When Ge2 Mn3 Y1 in P63/mmc is calculated with r2SCAN meta-GGA, the energy of formation is -0.5 eV per atom.

We ran r2SCAN meta-GGA on Pd1 Pt5 Ti2 in Pbam and found that its energy of formation is -0.9 eV per atom.

We ran r2SCAN meta-GGA on Ce2Hf2O5S2 in I4/mmm and found that its energy of formation is -3.4 eV per atom.

When Cs2Cu2P6O18·8H2O in P-1 is calculated with r2SCAN meta-GGA, the energy of formation is -1.6 eV per atom.